Calculated properties

a regular C-C bond with added F near the interface of SiO2 on the polar faces of 4H-SiC (model 4), 1.1 Å into the 4H-SiC from interface 1, the Si face, (0001), of 4H-SiC against SiO2 by HISS (remark: one site in one model; the passivant doesn't stay bonded at the defect; the defect moves or rebonds away from this site; its depth differs with its charge; the same calculation in HSE06 missed its lab check) -> +1/-1 CTL referenced to the 4H-SiC VBM 1.57 eV